Simulation summary

Hf$_3$CrSe$_8$ (P$\bar{3}$m1) was studied in r2SCAN+rVV10, where its density ρ equals 7.043 g/cc, its mean nearest-neighbor separation equals 2.602 Å, its cell parameter a equals 7.374 Å, its c-axis length equals 6.104 Å and its average of the 6 shortest interatomic distances from the Hf site equals 2.652 Å.
Within r2SCAN meta-GGA, V3Re5 (P4/mmm) is found to have a density ρ of 16.01 g/cc, a mean nearest-neighbor separation of 2.614 Å, a cell parameter a of 3.037 Å, a c-axis length of 12.19 Å and an average of the 8 shortest interatomic distances from the Re site of 2.645 Å.
Within HSE06+D3, AuFeIBr3 (P1) is found to have a density ρ of 4.811 g/cc, a mean nearest-neighbor separation of 2.397 Å, a cell parameter a of 5.898 Å, a b lattice parameter of 6.246 Å, a c-axis length of 7.164 Å and an average I-site bond length (first coordination sphere) of 2.495 Å.
L12 NbRu$_3$ (Pm$\bar{3}$m) (-2.4% uniaxial strain along [110]) was studied in r2SCAN meta-GGA, where its density ρ equals 11.41 g/cc, its mean nearest-neighbor separation equals 2.674 Å, its minimum first-shell distance around Nb equals 2.674 Å, its longest Nb bond length in the first coordination shell equals 2.744 Å and its average lateral strain equals 0.736 %.